Mn5CdSe [P4/mmm]
functional: PET-OMat-S (machine-learned potential)
bulk modulus: 42 GPa